DFT results

Compound, Space group, Theory, Energy of mixing from Si3N4 and Ge3N4 in the P63/m structure [meV/atom]
Si5GeN8, Pm, DFT-PBEsol, 9.619